Compound; Functional; Density [g/cm³]; Energy above competing phases [meV/atom]; Cohesive energy [eV/atom]; measured
AlSb; r2SCAN+rVV10; 4.23; -238; 3.51; density 4.28 g/cm³, cohesive energy 3.6 eV per atom (enthalpy of atomisation)